a regular In-O bond near the interface of amorphous Al2O3 on amorphous InGaZnO4, 3.3 Å into the amorphous InGaZnO4 from interface 2, total charge 0, reaction: In-O + NH3 → In-NH2 + H-O by RPBE (remark: one path at one site in one model; not checked against measurements) -> initial-state energy on the reaction path, measured from the bare neutral site and isolated NH₃ 1.26 eV, transition-state energy, ETS, with the bare neutral site and NH₃ in the gas phase as the energy zero 2.28 eV, final-state energy on the reaction path, measured from the unreacted neutral site and isolated NH₃ 1.74 eV
the gas-phase reaction Sb(vinyl)Cl2 → SbCl2 + vinyl by ωB97M-V//PBE0-D3(BJ) (remark: not checked against measurements) -> bond strength as the dissociation enthalpy at T = 298 K 274.0 kJ/mol, reaction Gibbs free energy at 298 K and 1 bar 223 kJ/mol, reaction Gibbs free energy at 500 K and 1 bar 186 kJ/mol, reaction Gibbs free energy at 700 K and 1 bar 151 kJ/mol
bare monoclinic HfO2(-111), one impact of a neutral 25 eV Ar atom, incident along the normal, aimed at a point 0.1 Å from the middle of the widest gap between the top atoms, on a line that passes 0.30 Å from O 2.0 Å below the top and 1.78 Å from Hf 1.5 Å below the top, slab at 0 K, at the moment of the greatest force on the projectile by r²SCAN molecular dynamics (remark: one trajectory, not a mean) -> total force on the impinging particle 25.3 eV/Å, projectile distance to the closest oxygen atom 1.69 angstrom, projectile depth below the topmost host atom (negative if above) 0.64 angstrom, projectile's kinetic energy 6.98 eV
the reaction PH* → H* + P* on Mo(110) by RPBE//rev-vdW-DF2 -> Ea from the adsorbed reactant 0.20 eV